DFT results

When a Zn atom (bonded to 4 O at 1.88 to 2.17 Å) in low-density non-crystalline InGaZnO4 (mass density 5.24 g/cm³) (pristine, quenched model 5) is calculated with LAK on r2SCAN geometries (remark: such values missed their lab check; a learned potential made the glass), the nuclear quadrupole coupling constant C_Q of ⁶⁷Zn is -31.0 MHz.